{"formula": "orthorhombic ordered Rb₀.₅K₀.₅Sr₀.₅Ca₀.₅Sb", "sg": "Pmm2", "xc": "r²SCAN", "maximum zone-centre vibrational frequency of the computational cell [1/cm]": 193.1, "energy of mixing ΔE_mix (reference states: RbKCa₂Sb₂ and RbKSr₂Sb₂, both in space group P4mm) [meV/atom]": 10.68}
{"formula": "trigonal ordered Ga₀.₅Al₀.₅Se₀.₅S₀.₅", "sg": "P3m1", "xc": "r2SCAN+D3(BJ)", "maximum zone-centre vibrational frequency of the computational cell [1/cm]": 437.9}
{"formula": "HfH2SeS", "sg": "C2/m", "xc": "HSE06+D3(BJ)", "remark": "doubtful: the cell may not be fully relaxed", "maximum zone-centre vibrational frequency of the computational cell [1/cm]": 4275}
{"formula": "monoclinic ordered PbSn₂Te₀.₅Se₂.₅", "sg": "C2", "xc": "PET-OMAD-S (machine-learned potential)", "maximum zone-centre vibrational frequency of the computational cell [1/cm]": 135.9, "energy of mixing ΔE_mix (reference states: PbSn₂Te₃ and PbSn₂Se₃, both in space group Immm) [meV/atom]": 5.111}
{"formula": "orthorhombic BaCaCl₂SiSr", "sg": "Imm2", "xc": "PET-OMat-S (machine-learned potential)", "maximum zone-centre vibrational frequency of the computational cell [1/cm]": 263.4, "energy of mixing ΔE_mix (reference states: Ba₂SrSiCl₂ and SrCa₂SiCl₂, both in space group Immm) [meV/atom]": 16.48}
{"formula": "monoclinic AlAs₂In₂P", "sg": "Cm", "xc": "GGA-PBEsol", "maximum zone-centre vibrational frequency of the computational cell [1/cm]": 406.9}
{"formula": "monoclinic ordered Ba₀.₅Sr₁.₅Ag₂Se₃", "sg": "Cm", "xc": "GGA-PBEsol", "maximum zone-centre vibrational frequency of the computational cell [1/cm]": 181.6, "energy of mixing ΔE_mix (reference states: Ba₂Ag₂Se₃ and Sr₂Ag₂Se₃, both in space group C2/m) [meV/atom]": -5.698}
{"formula": "cubic LiNaTe", "sg": "F4̄3m", "xc": "GGA-PBEsol", "maximum zone-centre vibrational frequency of the computational cell [1/cm]": 299.2, "energy of mixing ΔE_mix (reference states: Li₂Te and Na₂Te, both in space group Fm3̄m) [meV/atom]": 49.57}
{"formula": "MnCdCl2", "sg": "C2/m", "xc": "SOGGA", "maximum zone-centre vibrational frequency of the computational cell [1/cm]": 267.9, "maximum site-projected spin moment [Bohr magnetons]": 4.276}
{"formula": "Sr2CaI6", "sg": "P-62m", "xc": "r2SCAN+D3(BJ)-ATM", "maximum zone-centre vibrational frequency of the computational cell [1/cm]": 143.1}
{"formula": "orthorhombic arsenic (As)", "sg": "Cmce", "xc": "r2SCAN+D3(BJ)", "maximum zone-centre vibrational frequency of the computational cell [1/cm]": 271.2}
{"formula": "orthorhombic manganese telluride (MnTe)", "sg": "Cmc2₁", "case": "(100) biaxial strain, ε = -1.2%", "xc": "HSE", "maximum zone-centre vibrational frequency of the computational cell [1/cm]": 191.8, "maximum site-projected spin moment [Bohr magnetons]": 4.607, "strain energy [meV/atom]": 1.531, "average in-plane stress (tensile positive) [GPa]": -0.629, "lab value": "unstrained MnTe (NiAs type, P63/mmc): ordered moment 5 μB (for Mn)"}
{"formula": "tetragonal AlMgMn₂Sc", "sg": "I4̄m2", "xc": "PET-OMat-S (machine-learned potential)", "maximum zone-centre vibrational frequency of the computational cell [1/cm]": 367.5}
{"formula": "Au2H2SeS", "sg": "Cm", "xc": "PET-OMat-S+D3(BJ) (machine-learned potential)", "remark": "doubtful: it relaxed to a cell whose proportions differ from the given one's by over 8%", "maximum zone-centre vibrational frequency of the computational cell [1/cm]": 2420, "energy of mixing ΔE_mix (reference states: AuHS and AuHSe, both in space group Aem2) [meV/atom]": 3.821}
{"formula": "CaLaRhPd", "sg": "C2", "xc": "PET-OMat-S (machine-learned potential)", "maximum zone-centre vibrational frequency of the computational cell [1/cm]": 181.4}
{"formula": "Ca2ScNbO6", "sg": "Fm-3m", "xc": "MACE-MPA-0 (machine-learned potential)", "maximum zone-centre vibrational frequency of the computational cell [1/cm]": 862.4}
{"formula": "orthorhombic Br₃Cl₂NbRb₂Se", "sg": "Fmm2", "xc": "r2SCAN+D3(BJ)-ATM", "maximum zone-centre vibrational frequency of the computational cell [1/cm]": 344.3, "energy of mixing ΔE_mix (reference states: Rb₂NbSeCl₅ and Rb₂NbSeBr₅, both in space group I4mm) [meV/atom]": -1.750}
{"formula": "triclinic La₂LiS₈Y₃", "sg": "P1", "xc": "r²SCAN", "maximum zone-centre vibrational frequency of the computational cell [1/cm]": 310.1}
{"formula": "monoclinic BrCdCl₅Fr₂Mn", "sg": "Cm", "xc": "r²SCAN", "maximum zone-centre vibrational frequency of the computational cell [1/cm]": 251.7, "maximum site-projected spin moment [Bohr magnetons]": 4.565, "energy of mixing ΔE_mix (reference states: Fr₂Mn₂BrCl₅ and Fr₂Cd₂BrCl₅, both in space group Amm2) [meV/atom]": 1.129}
{"formula": "CaBiAlO4", "sg": "C2/m", "xc": "GGA-PBEsol", "maximum zone-centre vibrational frequency of the computational cell [1/cm]": 757.5}
{"formula": "hexagonal BBa₃O₃P", "sg": "P6₃/mmc", "xc": "r²SCAN", "maximum zone-centre vibrational frequency of the computational cell [1/cm]": 1202}
{"formula": "monoclinic ordered PbSnTeS₀.₅Se₀.₅", "sg": "Cm", "xc": "PET-OMAD-S (machine-learned potential)", "maximum zone-centre vibrational frequency of the computational cell [1/cm]": 158.9, "energy of mixing ΔE_mix (reference states: Pb₂Sn₂S₃Se and Pb₂Sn₂Te₃Se, both in space group Cm) [meV/atom]": 16.88}
{"formula": "tetragonal ordered BaCa₂PSb₀.₅As₀.₅", "sg": "I4mm", "xc": "PET-OMAD-S+D3(BJ) (machine-learned potential)", "maximum zone-centre vibrational frequency of the computational cell [1/cm]": 338.1, "energy of mixing ΔE_mix (reference states: BaCa₂PSb and BaCa₂PAs, both in space group P4mm) [meV/atom]": 3.025}
{"formula": "monoclinic ordered Zr₀.₅Hf₀.₅Se₂", "sg": "P2/m", "xc": "r2SCAN+rVV10", "maximum zone-centre vibrational frequency of the computational cell [1/cm]": 244.5}
{"formula": "rhombohedral Al₂I₆Sn", "sg": "R3", "xc": "SevenNet-0+D3(BJ) (machine-learned potential)", "maximum zone-centre vibrational frequency of the computational cell [1/cm]": 421.7}
{"formula": "orthorhombic Br₃Cs₂F₃KMo", "sg": "Fmm2", "xc": "HSE", "maximum zone-centre vibrational frequency of the computational cell [1/cm]": 473.1}
{"formula": "tetragonal La₂NiO₂", "sg": "I4/mmm", "xc": "r²SCAN", "maximum zone-centre vibrational frequency of the computational cell [1/cm]": 534.0}
{"formula": "rhombohedral ordered LaP₀.₅Sb₀.₅", "sg": "R3̄m", "xc": "PET-MAD-S 1.6 (machine-learned potential)", "maximum zone-centre vibrational frequency of the computational cell [1/cm]": 212.2}
{"formula": "zircon lutetium orthovanadate", "xc": "r²SCAN", "maximum zone-centre vibrational frequency of the computational cell [1/cm]": 923.1}
{"formula": "orthorhombic ordered Sr₀.₇₅Ca₀.₂₅S", "sg": "Cmmm", "xc": "GGA-PBEsol", "maximum zone-centre vibrational frequency of the computational cell [1/cm]": 258.6}
{"formula": "orthorhombic ordered Ta₁.₅Nb₁.₅S₂", "sg": "Amm2", "xc": "r2SCAN+D3(BJ)", "maximum zone-centre vibrational frequency of the computational cell [1/cm]": 335.8, "energy of mixing ΔE_mix (reference states: Nb₃S₂ and Ta₃S₂, both in space group I4/mmm) [meV/atom]": 12.16}
{"formula": "monoclinic Ge₃SSeSn₃Te₄", "sg": "Cm", "xc": "PET-OMat-S (machine-learned potential)", "remark": "doubtful: the cells may differ in a second way, such as a distortion that only some of them made, so their differences needn't come from the stated change", "maximum zone-centre vibrational frequency of the computational cell [1/cm]": 203.4, "energy of mixing ΔE_mix (reference states: Sn₃Ge₃Se₂Te₄ and Sn₃Ge₃S₂Te₄, both in space group Cm) [meV/atom]": 0.867}